Simulation summary

formula, symmetry, case, functional, semilocal IP [eV], EA (semi-local DFT) [eV]
cubic CoTl₂NaCl₆, Fm3̄m, (111) face, r2SCAN+rVV10, 5.87, 4.33
rhombohedral calcium tellurite, R3̄, (0001) face, r2SCAN+rVV10, 5.23, 1.49
monoclinic SbO₅P, C2/c, "(110) face, atoms: as cut", r2SCAN+rVV10, 11.41, 7.63
tetragonal thorium nitride iodide, P4/nmm, (001) face, r2SCAN+rVV10, 6.12, 3.15
rhombohedral Sc₅AuCu₄O₁₀, R3̄m, (101̄10) face, r2SCAN, 4.75, 2.37
tetragonal Zn₂GeS₄, I4̄2m, (101) face, r2SCAN, 6.70, 3.75
Cs2Ba2Mg3(CO3)6, R-3, (0001) surface, r2SCAN, 2.51, -1.19
rhombohedral PbCdB₂O₆, R3̄, (101̄4) face, r2SCAN+rVV10, 7.46, 5.47